Calculations on Pt2Ni2Cu2Al9 [P-3m1] with rev-vdW-DF2 yield a density of states within about 0.4 eV of the Fermi energy of 0.216 states/eV per atom.

With r2SCAN+D3(BJ)+SOC, we obtain for Sn at the Ga position (site 1 of 3) in InGa3As3Sb [No. 160] (1 of 12 replaced) a density of states within about 0.4 eV of the Fermi energy of 0.148 states/eV per atom.

With HISS, we obtain for TaMo3 [No. 123] a density of states within about 0.4 eV of the Fermi energy of 0.382 states/eV per atom.

Calculations on Sn at the Ge position (6-fold site) in LaOsGe3 [No. 107] (3.7% Sn doping) with PBEsol yield a density of states within about 0.4 eV of the Fermi energy of 0.370 states/eV per atom.

Calculations on a neutral N vacancy (site 4 of 4) in Hf4Zr3N7 [C2/m] (42-atom cell) with r²SCAN yield a density of states within about 0.4 eV of the Fermi energy of 0.331 states/eV per atom.

With HSE06+D3(BJ), we obtain for Sn3Ge2S2Se8 [P-3m1] a density of states within about 0.4 eV of the Fermi energy of 0.049 states/eV per atom.

Calculations on KHfS2 [No. 166] with PBEsol yield a density of states within about 0.4 eV of the Fermi energy of 0.349 states/eV per atom.

Calculations on Pd at the Rh position (site 2 of 2) in RhSi2 [No. 12] (1 of 12 replaced) with PBEsol (remark: doubtful) yield a density of states within about 0.4 eV of the Fermi energy of 0.249 states/eV per atom.

Calculations on Zr at the Ta position in ScTaRuIr [No. 216] (1 of 8 replaced) with HSE06 yield a density of states within about 0.4 eV of the Fermi energy of 0.626 states/eV per atom.

With r²SCAN, we obtain for Mn substituting for Ni in LaSc2Ni [P4/mmm] (1 in 8) a density of states within about 0.4 eV of the Fermi energy of 1.067 states/eV per atom.

Calculations on a neutral interstitial O atom in Mg5CuZn4 [No. 123] (40 atoms/cell) with r²SCAN yield a density of states within about 0.4 eV of the Fermi energy of 0.275 states/eV per atom.

With TM, we obtain for Pb substituting for As in lautite (CuAsS) [Pnma] (1 in 16) a density of states within about 0.4 eV of the Fermi energy of 0.164 states/eV per atom.

With OFR2, we obtain for Ta12MoW5 [No. 2] (near pair) a density of states within about 0.4 eV of the Fermi energy of 0.956 states/eV per atom.

With r²SCAN, we obtain for a neutral Cu vacancy (site 2 of 2) in AgCu6In [No. 187] (24 atoms/cell) a density of states within about 0.4 eV of the Fermi energy of 0.272 states/eV per atom.

With HSE03, we obtain for Al at the Ga position in In2GaAs2Sb [No. 164] (1 of 4 replaced) a density of states within about 0.4 eV of the Fermi energy of 0.397 states/eV per atom.

Calculations on Y2ZnAl [No. 123] with SOGGA yield a density of states within about 0.4 eV of the Fermi energy of 0.660 states/eV per atom.

With MGGAC, we obtain for CrTi2ZrN4 [No. 139] a density of states within about 0.4 eV of the Fermi energy of 0.400 states/eV per atom, a spin polarisation near the Fermi level of 16.17 % and a largest atomic spin magnetic moment of 2.780 μB.

Calculations on NbMoSi2C4 [No. 156] with LDA yield a density of states within about 0.4 eV of the Fermi energy of 0.478 states/eV per atom.

With HISS, we obtain for Au substituting for Zn (site 3 of 3) in YZn12 [C2/m] (1 in 24) a density of states within about 0.4 eV of the Fermi energy of 0.193 states/eV per atom.

Calculations on Ta2Nb3CN4 [P-6m2] with r²SCAN yield a density of states within about 0.4 eV of the Fermi energy of 0.304 states/eV per atom.

With r2SCAN+D3(BJ)-ATM+SOC, we obtain for TiWCN [No. 143] a density of states within about 0.4 eV of the Fermi energy of 0.332 states/eV per atom.

Calculations on Si substituting for Sb (site 3 of 3) in Ga4AlSb5 [F222] (1 in 15) with r2SCAN+SOC yield a density of states within about 0.4 eV of the Fermi energy of 0.370 states/eV per atom.

Calculations on Ca2RuGa3 [No. 194] with HSE06 yield a density of states within about 0.4 eV of the Fermi energy of 0.441 states/eV per atom.

With HSE12, we obtain for Ge at the As position in Pd2AsTe [No. 14] (1 of 8 replaced) a density of states within about 0.4 eV of the Fermi energy of 0.340 states/eV per atom.

Calculations on Pb at the Ti position in corundum-type titanium sesquioxide (1 of 16 replaced) with GFN1-xTB (tight binding) yield a density of states within about 0.4 eV of the Fermi energy of 1.492 states/eV per atom.

Calculations on Fe4Co3Ni [No. 47] with optB88-vdW yield a density of states within about 0.4 eV of the Fermi energy of 1.047 states/eV per atom, a spin polarisation near the Fermi level of -69.41 % and a largest atomic spin magnetic moment of 2.657 μB.

Calculations on a neutral Au-on-Ag antisite in AuAgCuIn3 [No. 12] (36 atoms/cell) with BEEF-vdW yield a density of states within about 0.4 eV of the Fermi energy of 0.338 states/eV per atom.

Calculations on VCo8 [I4/mmm] with MS-B86bl (remark: doubtful) yield a density of states within about 0.4 eV of the Fermi energy of 0.717 states/eV per atom, a spin polarisation near the Fermi level of -53.55 % and a largest atomic spin magnetic moment of 1.653 μB.

Calculations on a neutral La-on-Y antisite in LaYPd5Ga2 [No. 123] (36 atoms/cell) with HSE06 yield a density of states within about 0.4 eV of the Fermi energy of 0.418 states/eV per atom.

With r²SCAN, we obtain for La5ZnPb3 [No. 193] a density of states within about 0.4 eV of the Fermi energy of 1.025 states/eV per atom.

Calculations on La3Co3Ni3As5P [No. 3] (distant dopant pair) with PBEsol yield a density of states within about 0.4 eV of the Fermi energy of 0.611 states/eV per atom.

With PBEsol, we obtain for a neutral interstitial B atom in CaY2SnN [No. 123] (30 atoms/cell) a density of states within about 0.4 eV of the Fermi energy of 0.339 states/eV per atom.